Simulation summary

- densified form of amorphous SiO₂, one Ne atom, at one cell's lowest site, centred 3.02 Å from the nearest atom of the undisturbed glass, closest contacts Ne to O 3.03 Å and Ne to O 3.03 Å, at rest: r2SCAN+rVV10 (remark: the glass is a bond-switching model) guest harm. vib. freq. (highest, glass fixed) 80 cm⁻¹, 2nd highest guest harmonic frequency in the frozen-host approximation 70 cm⁻¹, 3rd highest harmonic frequency of the guest (host atoms fixed) 40 cm⁻¹